Formula & Symmetry & Case & Theory & Remark & Result \\
\hline
CdGe2O5 & P-1 & (100) surface, 9.7 Å film & GGA-PBEsol & - & specific surface energy 1.07 J/m2 \\
Mg4Ca3 & I4/mmm, tetragonal & - & TASK & doubtful & DOS within ~0.2 eV of E_F 0.392 states/eV per atom \\
Po & R-3m & (10-10) surface, 8.2 Å film & N12-SX & - & DOS within ~0.2 eV of E_F 0.228 states/eV per atom \\
Ti4C2AsP(11-20) slab & P-6m2, hexagonal & film 4.7 angstroms in thickness & HSE & - & WF 4.04 eV \\
BiSnAu3Sb & Cmcm, orthorhombic & - & GGA-PBEsol & - & calculated energy gap 0.00 eV \\
ordered AlP0.5As0.25Sb0.25 & I-4, tetragonal & neutral Al-on-As antisite defect, 40-atom simulation cell & LAK & - & calculated largest spacing between adjacent energy levels near the Fermi level 0.827 eV; calculated electronic gap between occupied and empty levels 0.426 eV \\
ReSTe & P-1 & sheet, 2 layers & TASK & - & calculated energy gap 1.17 eV \\
NiMgSi(010) slab & Pnma, orthorhombic & film 11.9 angstroms in thickness & r2SCAN+rVV10 & - & specific surface energy 1.71 J/m2 \\
Pd & - & Ta substitutional, 1.85% Ta substitution & HSE & - & DOS within ~0.4 eV of E_F 1.220 states/eV per atom \\
SnZrHf(100) slab & P4/nmm, tetragonal & film 10.2 angstroms in thickness & r²SCAN & - & average nearest-neighbor distance ⟨d_NN⟩ 2.954 Å; film thickness t from the outermost nuclear positions 8.555 Å; min. internuclear distance 2.872 Å \\
InZnGeAs3(010) slab & Cm, monoclinic & film 8.2 angstroms in thickness & HSE & - & calculated min. direct gap 1.053 eV \\
Al3Co2RhHf3(10-10) slab & P-62m, hexagonal & film 11.9 angstroms in thickness & r2SCAN+rVV10 & - & specific surface energy 2.61 J/m2 \\
Al3Mn4 & - & slab cut parallel to the (001) plane, parent-cubic {100} orientation, with a thickness of about 10 Å & HSE & - & calculated energy gap 0.00 eV \\
Ti4ZnInO2 & P-6m2 & neutral Ti vacancy (site 2 of 2), 32-atom cell, from the pure elements & r²SCAN & - & formation energy E_f 1.24 eV \\
CmPd3 & - & (111) film, about 7 Å thick, with Zr for the outermost Cm & GGA-PBEsol & - & average nearest-neighbor distance ⟨d_NN⟩ 2.788 Å; thickness excluding van der Waals radii 4.561 Å; substituent–host NN distance in the slab 2.739 Å \\
Ni5Mn(10-10) slab & P-62m, hexagonal & film 7.4 angstroms in thickness & HSE & doubtful & WF 4.18 eV \\